Simulation summary

HSE06 on r²SCAN geometries gives an O atom (bonded to 1 In and 3 Zn; 3.97 Å from the defect) at interstitial H (charge +1; as a hydroxyl; nearest metals Zn at 2.4 Å, Zn at 2.5 Å, Zn at 2.6 Å, In at 2.7 Å and Zn at 3.0 Å) in a-InZnO (In:Zn = 1:2) (remark: such values missed their lab check; a learned potential made the glass) a quadrupole coupling C_Q of ¹⁷O of 2.77 MHz.

r2SCAN predicts that an O atom (bonded to 1 In and 3 Ga at 1.86 to 2.51 Å) in amorphous In-Ga-Zn-O (In:Ga:Zn = 1:4:1) (quenched structure 3, no defects) (remark: such values missed their lab check; a learned potential made the glass; the sign means little, as η is near 1) has a quadrupole coupling C_Q of ¹⁷O of 2.60 MHz and a field-gradient asymmetry η of 0.90.

r2SCAN gives an O atom (bonded to 3 Ga; 2.88 Å from the defect) at interstitial H (charge -1; as H on metal; nearest metals Ga at 1.7 Å, In at 1.8 Å, Ga at 2.3 Å, In at 2.8 Å and Ga at 3.6 Å) in a-InGaO (In:Ga = 1:5) (remark: such values missed their lab check; a learned potential made the glass; usually not the lowest form at this charge) a quadrupole coupling C_Q of ¹⁷O of 3.15 MHz and a field-gradient asymmetry η of 0.89.

LAK on r²SCAN geometries gives an O atom (bonded to 1 In and 2 Ga; 2.21 Å from the defect) at interstitial H (charge +1; as a hydroxyl; nearest metals Zn at 2.4 Å, Zn at 2.5 Å, In at 2.6 Å, Ga at 2.6 Å and Ga at 2.8 Å) in amorphous In-Ga-Zn-O (In:Ga:Zn = 4:1:1) (remark: such values missed their lab check; a learned potential made the glass) a quadrupole coupling C_Q of ¹⁷O of 5.16 MHz.

r2SCAN gives an O atom (bonded to 2 In and 1 Ga; 3.06 Å from the defect) at interstitial H (charge +1; as a hydroxyl; nearest metals Ga at 2.5 Å, In at 2.7 Å, In at 2.8 Å, Ga at 3.1 Å and In at 3.1 Å) in a-InGaO (In:Ga = 2:1) (remark: such values missed their lab check; a learned potential made the glass; includes a lasting rearrangement of the glass) a quadrupole coupling C_Q of ¹⁷O of 4.59 MHz and a field-gradient asymmetry η of 0.75.

r2SCAN predicts that an O atom (bonded to 3 Ga; 3.51 Å from the defect) at interstitial H (charge -1; as a hydroxyl; nearest metals Ga at 2.5 Å, Zn at 2.5 Å, Ga at 2.6 Å, Ga at 2.7 Å and Ga at 2.9 Å) in a-GaZnO (Ga:Zn = 5:1) (remark: such values missed their lab check; a learned potential made the glass; metals trap two of the electrons) has a quadrupole coupling C_Q of ¹⁷O of 5.10 MHz and a field-gradient asymmetry η of 0.10.

r2SCAN predicts that an O atom (bonded to 1 In and 2 Zn at 1.89 to 2.13 Å) in amorphous In-Ga-Zn-O (In:Ga:Zn = 1:1:2) (quenched structure 8, no defects) (remark: such values missed their lab check; a learned potential made the glass) has a quadrupole coupling C_Q of ¹⁷O of -2.79 MHz and a field-gradient asymmetry η of 0.58.

r2SCAN gives an O atom (neighbours Ga at 1.83 Å (which has 4 O), Zn at 1.87 Å (3 O), Ga at 1.87 Å (5 O); 2.49 Å from the defect) at interstitial H (charge -1; as H on metal; nearest metals Ga at 1.6 Å, Zn at 1.9 Å, Ga at 3.0 Å, Ga at 3.3 Å and Ga at 3.6 Å) in amorphous Ga-Zn oxide (Ga:Zn = 2:1) (remark: such values missed their lab check; a learned potential made the glass; usually not the lowest form at this charge; includes a lasting rearrangement of the glass) a quadrupole coupling C_Q of ¹⁷O of 4.26 MHz and a field-gradient asymmetry η of 0.29.

HSE06 on r²SCAN geometries predicts that an O atom (bonded to 2 In and 1 Ga; 3.31 Å from the defect) at interstitial H (charge +1; as a hydroxyl; nearest metals In at 2.6 Å, Zn at 2.7 Å, In at 2.8 Å, Zn at 2.9 Å and In at 3.0 Å) in amorphous In-Ga-Zn-O (In:Ga:Zn = 1:2:1) (remark: such values missed their lab check; a learned potential made the glass) has a quadrupole coupling C_Q of ¹⁷O of 5.74 MHz.

HSE06 on r²SCAN geometries gives an O atom (bonded to 2 In and 2 Zn at 2.01 to 2.15 Å) in amorphous In-Ga-Zn-O (In:Ga:Zn = 1:1:4) (quenched structure 5, no defects) (remark: such values missed their lab check; a learned potential made the glass) a quadrupole coupling C_Q of ¹⁷O of 1.99 MHz.

r2SCAN predicts that an O atom (bonded to 1 In and 2 Ga at 1.82 to 2.07 Å) in a-InGaO (In:Ga = 1:2) (quenched structure 6, no defects) (remark: such values missed their lab check; a learned potential made the glass) has a quadrupole coupling C_Q of ¹⁷O of 5.07 MHz and a field-gradient asymmetry η of 0.51.

HSE06 on r²SCAN geometries gives an O atom (of a hydroxyl; neighbours Zn at 1.99 Å (which has 4 O), Zn at 2.07 Å (4 O), In at 2.17 Å (5 O); H at 1.022 Å; 1.02 Å from the defect) at interstitial H (charge +1; as a hydroxyl; nearest metals Zn at 2.4 Å, Zn at 2.5 Å, Zn at 2.5 Å, Zn at 2.6 Å and In at 2.7 Å) in a-InZnO (In:Zn = 1:5) (remark: such values missed their lab check; a learned potential made the glass) a quadrupole coupling C_Q of ¹⁷O of -3.42 MHz and a field-gradient asymmetry η of 0.45.

r2SCAN gives an O atom (bonded to 2 In, 1 Ga and 1 Zn at 1.98 to 2.21 Å) in amorphous In-Ga-Zn oxide (In:Ga:Zn = 2:3:1) (defect-free, quenched sample 8) (remark: such values missed their lab check; a learned potential made the glass) a quadrupole coupling C_Q of ¹⁷O of -2.70 MHz and a field-gradient asymmetry η of 0.20.

LAK on r²SCAN geometries predicts that an O atom (bonded to 1 In, 1 Ga and 1 Zn; 3.98 Å from the defect) at interstitial H (charge +1; as a hydroxyl; nearest metals Zn at 2.4 Å, Zn at 2.4 Å, Zn at 2.7 Å, In at 2.8 Å and Ga at 2.9 Å) in low-density a-InGaZnO4 (ρ = 5.24 g/cm³) (remark: such values missed their lab check; a learned potential made the glass; includes a lasting rearrangement of the glass) has a quadrupole coupling C_Q of ¹⁷O of 5.06 MHz.

HSE06 on r²SCAN geometries predicts that an O atom (bonded to 3 In and 1 Ga; to 3 In without the defect; 2.34 Å from the defect) at an O vacancy holding one H (charge +1; as H on metal; the missing O was bonded to 2 In and 1 Ga; nearest metals Ga at 1.7 Å, In at 2.2 Å, In at 2.3 Å, In at 3.6 Å and In at 3.7 Å) in amorphous In-Ga oxide (In:Ga = 1:1) (remark: such values missed their lab check; a learned potential made the glass) has a quadrupole coupling C_Q of ¹⁷O of 2.89 MHz.

LAK on r²SCAN geometries gives an O atom (bonded to 1 In, 1 Ga and 2 Zn; 3.59 Å from the defect) at interstitial H (charge -1; as a hydroxyl; nearest metals Zn at 2.4 Å, Ga at 2.4 Å, In at 2.7 Å, Zn at 2.8 Å and Zn at 2.8 Å) in amorphous In-Ga-Zn-O (In:Ga:Zn = 1:3:2) (remark: such values missed their lab check; a learned potential made the glass; metals trap two of the electrons, and in HSE06 such forms are almost never as stable as charge +1) a quadrupole coupling C_Q of ¹⁷O of -2.62 MHz.

r2SCAN gives an O atom (bonded to 4 In at 2.08 to 2.22 Å) in a-InZnO (In:Zn = 2:1) (quenched structure 6, no defects) (remark: such values missed their lab check; a learned potential made the glass) a quadrupole coupling C_Q of ¹⁷O of 1.74 MHz and a field-gradient asymmetry η of 0.58.

r2SCAN gives an O atom (bonded to 3 In; 3.56 Å from the defect) at interstitial H (charge -1; as H on metal; nearest metals Zn at 1.9 Å, Ga at 2.0 Å, In at 2.1 Å, In at 3.1 Å and In at 3.1 Å) in amorphous In-Ga-Zn-O (In:Ga:Zn = 10:1:1) (remark: such values missed their lab check; a learned potential made the glass; usually not the lowest form at this charge) a quadrupole coupling C_Q of ¹⁷O of 5.38 MHz and a field-gradient asymmetry η of 0.12.

r2SCAN gives an O atom (bonded to 3 Ga; to 4 Ga without the defect; 2.85 Å from the defect) at an O vacancy holding two H (charge +2; as one H on metal and a hydroxyl; the missing O was bonded to 3 Ga; nearest metals Ga at 1.8 Å, Ga at 1.8 Å, Ga at 2.3 Å, Ga at 2.9 Å and Ga at 3.3 Å) in amorphous Ga2O3 (remark: such values missed their lab check; a learned potential made the glass; the sign means little, as η is near 1) a quadrupole coupling C_Q of ¹⁷O of -4.34 MHz and a field-gradient asymmetry η of 0.95.

LAK on r²SCAN geometries gives an O atom (bonded to 1 Ga and 2 Zn; to 1 Ga and 3 Zn without the defect; 3.24 Å from the defect) at an O vacancy (charge +2; the missing O was bonded to 4 Zn; nearest metals Zn at 2.4 Å, Zn at 2.8 Å, Zn at 3.0 Å, Zn at 3.1 Å and Ga at 3.6 Å) in amorphous In-Ga-Zn-O (In:Ga:Zn = 1:3:6) (remark: such values missed their lab check; a learned potential made the glass; includes a lasting rearrangement of the glass) a quadrupole coupling C_Q of ¹⁷O of 4.38 MHz.

HSE06 on r²SCAN geometries predicts that an O atom (bonded to 3 Ga at 1.86 to 1.90 Å) (the lower in coupling of 2 such) in a-GaZnO (Ga:Zn = 1:1) (quenched structure 3, no defects) (remark: such values missed their lab check; a learned potential made the glass) has a quadrupole coupling C_Q of ¹⁷O of 6.10 MHz.

r2SCAN predicts that an O atom (bonded to 3 In and 1 Ga; 2.88 Å from the defect) at an O vacancy with one H 4.0 Å away (charge -1; as H on metal; the missing O was bonded to 2 In and 2 Zn; the metals nearest to the vacant site are Ga at 1.6 Å, In at 1.6 Å, Zn at 2.1 Å, Ga at 3.2 Å and Zn at 3.4 Å) in amorphous In-Ga-Zn-O (In:Ga:Zn = 3:1:1) (remark: such values missed their lab check; a learned potential made the glass; it may ionize in a larger cell; metals trap two of the electrons, and in HSE06 such forms are almost never as stable as charge +1) has a quadrupole coupling C_Q of ¹⁷O of -1.83 MHz and a field-gradient asymmetry η of 0.75.

HSE06 on r²SCAN geometries predicts that an O atom (bonded to 2 In and 2 Zn; 3.17 Å from the defect) at an O vacancy (charge +2; the missing O was bonded to 2 In and 1 Zn; nearest metals Zn at 2.3 Å, In at 2.3 Å, In at 2.5 Å, Zn at 3.0 Å and Zn at 3.1 Å) in a-InZnO (In:Zn = 5:1) (remark: such values missed their lab check; a learned potential made the glass; the sign means little, as η is near 1) has a quadrupole coupling C_Q of ¹⁷O of -1.16 MHz.

LAK on r²SCAN geometries gives an O atom (bonded to 1 In and 3 Zn; 2.93 Å from the defect) at an O vacancy holding one H (charge +1; as H on metal; the missing O was bonded to 1 In and 3 Zn; nearest metals Zn at 2.0 Å, In at 2.2 Å, Zn at 2.3 Å, In at 3.0 Å and Zn at 3.1 Å) in amorphous In-Zn oxide (In:Zn = 1:1) (remark: such values missed their lab check; a learned potential made the glass; includes a lasting rearrangement of the glass) a quadrupole coupling C_Q of ¹⁷O of -1.31 MHz.